Calculated properties

crystal	space group	functional	remark	ΔH_mix relative to Nb3Mo3PbGe (R3) and Nb3Mo3PbSi (R3) [meV atom⁻¹]
Pb2Mo6Nb6SiGe	R3	WC	doubtful: it includes the strain energy of another functional's geometry	-0.975